Computed values

When substitutional nitrogen (N_O) near the interface in an amorphous SiO2-on-InGaZnO4 stack, both layers amorphous (0.3 Å into the amorphous SiO2 from interface 1, at a site bonded to 1 In + 1 Si + 1 Zn) is calculated with HSE (remark: one site in one model; a metastable level; a nearby site is lower; a lower state of another sort isn't counted; includes a wider rearrangement of the stack; not converged with the cell's size; an unsure charge correction; its depth differs with its charge; this method missed its lab check), the transition level above valence band of amorphous InGaZnO4 (+5/+4) is 2.29 eV, the transition level below conduction band of amorphous InGaZnO4 (+5/+4) is 0.33 eV, the transition level above valence band of amorphous SiO2 (+5/+4) is 2.69 eV, the transition level below conduction band of amorphous SiO2 (+5/+4) is 4.78 eV, the transition level above valence band of amorphous InGaZnO4 (+4/+3) is 1.60 eV and the transition level below conduction band of amorphous InGaZnO4 (+4/+3) is 1.03 eV.
When MgZnO2 (Pmc21) with W on 12.5% of the Zn sites (2.6×10²¹ cm⁻³) (ordered alloy, periodic array of neutral dopants, at the undoped r2SCAN lattice, site symmetry m, no spin-orbit coupling) is calculated with HSE06 on r2SCAN geometries (remark: not checked against measurements; the host is distorted throughout the cell; another form is close in energy, and other methods may prefer it; the valence band edge is ill-defined), the shift on doping of the lowest level into which the valence band edge splits (majority spin) is -0.539 eV, the spectral weight of the lowest level into which the valence band edge splits (majority spin) is 15 %, the shift on doping of the second-lowest level into which the valence band edge splits (majority spin) is -0.072 eV and the spectral weight of the second-lowest level into which the valence band edge splits (majority spin) is 40 %.
We ran PBE0-D3(BJ)//ωB97X-D3(BJ) on the isolated-molecule dissociation AlCl2(hmds) → AlCl2 + hmds (hmds: bis(trimethylsilyl)amido) (remark: not checked against measurements) and found that its bond dissociation energy at 0 K is 4.70 eV.
When an ordered monolayer of the alkyne C8H6 (Si-H* + R-C≡CH → Si-CH=CHR*, R = phenyl) on Si(110):H (1 H per topmost Si) (4.79 molecules per nm², 2 per cell) is calculated with rev-vdW-DF2 (remark: not checked against measurements), the reaction energy per molecule (from the uncoated surface and the gas, negative if favourable) is -2.43 eV and the reaction energy per area (from the uncoated surface and the gas, negative if favourable) is -11.6 eV/nm².
We ran r2SCAN ΔSCF on r2SCAN+rVV10 geometries on a surface F atom (bonded to Al, and to B of the adsorbate; level with the adsorbate-free surface's top heavy atom) beside intact adsorbed BCl3 on AlN(0001) surface with three F atoms per four surface Al atoms (coverage 1.00 per nm²) (remark: its lab check passed, but had no case like this; the slab has an unscreened polarization field; the slab's own field lowers the top's lines by roughly 0.55 eV against the substrate's; a bond of the surface opens) and found that its core-level F 1s binding energy (from the vacuum level of the adsorbate-free surface, calibrated to one measured line) is 694.19 eV.
When an In atom (bonded to 5 O; 3.38 Å from the defect) at an O vacancy (charge +2; the missing O was bonded to 1 In and 2 Ga; nearest metals Ga at 2.4 Å, In at 2.5 Å, Ga at 3.4 Å, In at 3.4 Å and Ga at 3.4 Å) in amorphous 2:3:1 indium-gallium-zinc oxide is calculated with LAK on r2SCAN geometries (remark: such values missed their lab check, which had only other elements; a learned potential made the glass; includes a lasting rearrangement of the glass; the sign means little, as η is near 1), the quadrupole coupling C_Q of ¹¹⁵In is -217 MHz.
When the band of the Hf-O stretch of O bonded to three Hf and Mo (mixed with the Mo-O stretch of O bonded to three Hf and Mo; one mode per cell) at the reacting site after the step MoCl5 → MoCl4* + Cl* on pristine m-HfO2(-111) surface (1.3 nm² cell) is calculated with r2SCAN+rVV10 (remark: the product may have lower forms; less sure, as it couples to atoms that were held), the share of the named motion in the band is 50 %.
When gaseous La(OH)(OEt)2 (name: diethoxo(hydroxo)lanthanum) is calculated with CCSD(T)//ωB97X-D3(BJ) (remark: not checked against measurements), the vertical ionization energy is 9.28 eV, the adiabatic ionization energy is 8.34 eV, the vertical electron affinity is 0.36 eV, the adiabatic electron affinity is 0.45 eV and the anion vertical detachment energy is 0.58 eV.
We ran r2SCAN+rVV10 on a 6-atom Mo cluster on bare IrO2(110) (lowest heaped or upright form) (remark: the thin slab distorts) and found that its shortest Mo-Mo distance within the cluster is 2.34 Å, its shortest distance to a surface O atom is 1.96 Å, its net Bader charge on the cluster is 4.25 e, its net Hirshfeld spin moment on the cluster is 2.1 μB and its adhesion energy against the free cluster frozen in this shape (positive if bound) is 19.91 eV.
We ran r²SCAN on an unsupported 2.95-nm-thick nanosheet with (110) faces, made of TiAl (titanium monoaluminide) in #123 (indices of the four-atom cell, 21 atomic layers, both faces Al-terminated) (remark: this method missed its lab check on elements' work functions; magnetic here, unlike the bulk, perhaps spuriously) and found that its work function is 4.22 eV.
We ran r²SCAN on Co interstitial in a-Ta2O5 (charge +1, Fermi level at mid-gap, mean over cells' lowest sites) (remark: not checked against measurements; a learned potential made the glass) and found that its solution energy (against bulk Co) is 0.16 eV and its solution energy (against a free Co atom) is -4.47 eV.
When a Mo_C center in Si2CN4 (silicon carbodiimide nitride) in #41 is calculated with DD-RSH-CAM (remark: less sure for a partly filled d or f shell; the carriers may be the host's own; a charge may not be stable), the transition level above valence band (-1/-3) is 5.63 eV and the transition level below conduction band (-1/-3) is 1.82 eV.
We ran r²SCAN on an O atom (bonded to 4 In; to 3 In without the defect; 3.80 Å from the defect) at interstitial H (charge -1; as a hydroxyl; nearest metals In at 2.5 Å, In at 2.5 Å, Zn at 2.5 Å, In at 2.6 Å and In at 2.7 Å) in amorphous In-Ga-Zn oxide (In:Ga:Zn = 5:1:3) (remark: not checked against measurements; a learned potential made the glass; it may ionize in a larger cell; metals trap two of the electrons, and in HSE06 such forms are almost never as stable as charge +1; includes a lasting rearrangement of the glass; without the cell's charged background, about 0.2 eV higher per unit of positive charge; with the core hole its sign may differ) and found that its initial-state O 1s binding-energy shift (relative to its element's mean in the defect-free film) is -0.21 eV and its initial-state O 1s binding-energy shift (relative to the same atom without the defect) is 0.12 eV.
When a Fe_i center in α-aluminium oxide (net spin 3 μB at charge +1 and 2 μB at charge 0) is calculated with r²SCAN (remark: such energies were too low in their lab check), the vertical emission energy if radiative (electron capture at charge +1) is 0.31 eV, the vertical photoionization energy (electron release from charge 0) is 2.71 eV, the vertical emission energy if radiative (hole capture at charge 0) is 4.44 eV and the vertical photoionization energy (hole release from charge +1) is 6.84 eV.
When Nb adatom on a free-standing 1T-ZrS2 monolayer with a nearest-neighbour S divacancy across the layer, one vacancy in the top and one in the bottom face (at the transition state for passing through) is calculated with r2SCAN+rVV10, the distance from the sheet's mid-plane is 0.18 Å, the Bader charge of Nb is 0.72 e, the shortest Nb-S distance is 2.44 Å, the shortest Nb-Zr distance is 2.91 Å and the deformation energy of the sheet is 1.58 eV.
When B on P's site in Ga3AlP4 in P-43m (an ordered alloy) is calculated with DD-RSH-CAM, the transition level above valence band (-1/-2) is 0.87 eV and the transition level below conduction band (-1/-2) is 1.50 eV.
When an In atom (bonded to 5 O and 1 H; to 6 O without the defect; 2.37 Å from the defect) at an O vacancy holding two H (charge +2; as one H on metal and a hydroxyl; the missing O was bonded to 2 In and 2 Zn; nearest metals Zn at 1.9 Å, In at 2.2 Å, In at 2.5 Å, Zn at 2.6 Å and Ga at 3.3 Å) in amorphous In-Ga-Zn oxide (In:Ga:Zn = 1:1:2) is calculated with LAK on r2SCAN geometries (remark: such values missed their lab check, which had only other elements; a learned potential made the glass), the quadrupole coupling C_Q of ¹¹⁵In is 142 MHz.
When Bi diffusing by the vacancy mechanism in TiB2 (titanium diboride) in #191 (on Ti's site, paired with a vacancy of Ti, rich limits set by the pure elements or spontaneous vacancies, ignoring other compounds) is calculated with PBEsol on r2SCAN geometries (remark: the same calculation in r2SCAN missed its lab check; may not be converged with the cell's size; an upper bound; diffusion in real samples may be far faster), the activation energy of diffusion with equilibrium vacancies (Ti-rich) is 10.52 eV and the activation energy of diffusion with equilibrium vacancies (B-rich) is 7.13 eV.
We ran binary-encounter-Bethe (BEB) theory on G0W0 levels//ωB97X-D3(BJ) on gaseous Hf(OMe)3 (name: trimethoxohafnium) (remark: not checked against measurements) and found that its total electron-impact ionization cross section at 50 eV is 18.7 Å², its total electron-impact ionization cross section at 70 eV is 20.0 Å², its total electron-impact ionization cross section at 100 eV is 19.6 Å², its total electron-impact ionization cross section at 200 eV is 15.9 Å², its total electron-impact ionization cross section at 500 eV is 9.51 Å² and its total electron-impact ionization cross section at 1000 eV is 5.81 Å².
When an O atom (bonded to 4 In; 3.42 Å from the defect) at interstitial H (charge -1; as a hydroxyl; nearest metals In at 2.5 Å, In at 2.7 Å, In at 2.9 Å, In at 2.9 Å and In at 3.1 Å) in amorphous In2O3 is calculated with r²SCAN (remark: not checked against measurements; a learned potential made the glass; the structure isn't a minimum in HSE06; it may ionize in a larger cell; metals trap two of the electrons, and in HSE06 such forms are almost never as stable as charge +1; without the cell's charged background, about 0.2 eV higher per unit of positive charge; with the core hole its sign may differ), the initial-state O 1s binding-energy shift (relative to its element's mean in the defect-free film) is 0.16 eV and the initial-state O 1s binding-energy shift (relative to the same atom without the defect) is 0.01 eV.
When the O PKA in SiO2 (silicon dioxide) (α-quartz structure, bonded to 2 Si, 180-atom cell at 0 K, kicked about 3° off the line of one of its bonds, towards that neighbour, 3° from pointing at a bonded neighbour, 71° from the c axis, on a line that passes 0.1 Å from the Si atom 1.6 Å ahead, one trajectory after a recoil of 51.4 eV) is calculated with HSE06 on r2SCAN geometries (remark: not checked against measurements; the pseudopotentials are a few % off in the closest collision), the potential energy over the perfect crystal's (at the trajectory's highest frame) is 39.81 eV.
When NH3* + F* → NH2* + HF* on Ru(0001) (11.8 F/nm² precoverage) (1.02 nm² cell) is calculated with optB88-vdW//rev-vdW-DF2 (remark: the same calculation in rev-vdW-DF2 missed its lab check on clean surfaces' barriers; it binds differently on the clean surface), the energy of the transition state less that on the clean surface, both relative to the gas is 0.72 eV.
When the wet-etch step in which HF in water breaks the Ti-O bond of the TiO2 cluster model TiF3-OTi(OH)3 (3 further explicit waters, etchant at 1 mol/L, a path on which the metal first binds the new group) is calculated with ωB97M-V/SMD//B3LYP-D4 (remark: this method missed its lab check; the metal has fewer neighbors than in many solids, so may react far more easily than its film; the metal may hold too few waters; ωB97M-V's barriers on metals are below measured ones; forms with a further bridge, which can be much lower, were left out), the Gibbs energy barrier at 25 °C (largest rise from the reactants or any minimum reached first) is 54.6 kJ/mol and the log10 of the Eyring rate per bond in s⁻¹ (25 °C, 1 mol/L of etchant) is 3.2.
We ran ωB97M-V/SMD//B3LYP-D4 with no outer waters on BiBr(H2O)7²⁺ (aq) (dodecahedral, singlet) and found that its HOMO energy is -10.104 eV, its LUMO energy (may be a diffuse state) is 0.308 eV, its continuum solvation energy is -918.4 kJ/mol and its dipole moment (about the center of mass) is 13.88 D.
When the band of the Ga-O stretch of OH bonded to Ga (the higher in wavenumber of 2 such; one mode per cell) at the reacting site before the step O-H* + HfCl4 → O-HfCl3* + HCl on a-InGaZnO4 (6.9 OH/nm²) (1.2 nm² cell) is calculated with GGA-PBEsol (remark: one small patch, and a learned potential made the glass), the mean length of the stretching bonds is 1.785 Å.
When amorphous W36Si24C40 (melt-quenched) is calculated with LDA on PBEsol geometries (remark: some light atoms bonded to each other; a learned potential made the glass), the density of states at the Fermi level is 0.35 states/(eV atom).
When a single Co adatom on Cu(111) with a quarter monolayer of C is calculated with GGA-PBEsol (remark: not checked against measurements; the adatom is metastable, as it's lower once it enters or rearranges the surface; functionals disagree on its spin; the added element's arrangement is assumed), the hopping diffusion barrier in the easiest direction is 2.282 eV.
We ran r2SCAN + Kubo-Greenwood on PBEsol geometries on randomly placed Re atoms on Rh sites in Rh in Fm-3m (2.9 per 100 lattice sites, atoms at rest, averaged over directions) and found that its residual resistivity is 5.3 μΩ cm and its residual resistivity per defect concentration is 1.8 μΩ cm per % of sites.
When a Si atom (in Cl5Si2; bonded to 2 Cl and Si, and to O of the surface) of reacted Si2Cl6 (split into Cl5Si2 (on O) and Cl (on Zn)) on hydroxylated wurtzite ZnO(0001) (5.6 bridging OH/nm²) (coverage 0.92 per nm²) is calculated with r2SCAN ΔSCF on r2SCAN+rVV10 geometries (remark: its lab check passed, but had no case like this; the slab has an unscreened polarization field; the slab's own field lowers the top's lines by roughly 0.2 eV against the substrate's; other products may be lower), the core-level Si 2p3/2 binding energy (from the vacuum level of the adsorbate-free surface, calibrated to one measured line) is 105.69 eV.
When the band of the C-O stretch of O bonded to C and two Mo (the higher in wavenumber of 2 such; one mode per cell) at the reacting site after the step CoCp(CO)2 → Co(C5H5)(CO)* + CO* on Mo(110) with no preadsorbed species (1.1 nm² cell) is calculated with GGA-PBEsol (remark: such values missed their lab check in r2SCAN+rVV10; the product may have lower forms), the harmonic wavenumber is 1347 cm-1.
We ran r2SCAN+rVV10 on rescaled rev-vdW-DF2 geometries on N diffusion away from the bulk at the Al-terminated Al3Ti(110) surface (the most weakly bound atom of an adsorbed layer of 5.7 N atoms/nm² (4 per cell), with the others left on the surface, from its most stable site 2.15 to 5 Å deep to that up to 2.15 Å deep) (remark: not checked against measurements; a lower route may have been missed) and found that its overall barrier (without zero-point energy) is 0.97 eV.
When the etch step SOCl2(g) → 2 Cl (each on 1 W) + SO (on 1 O) (SOCl2 breaking its S-Cl bond) on pristine monoclinic WO3(001) (1.08 nm² cell) is calculated with RPBE//r2SCAN+rVV10 (remark: not checked against measurements), the adsorption energy before reaction (negative if bound) is 0.42 eV and the reaction energy (from the separated reactants to the product) is 1.15 eV.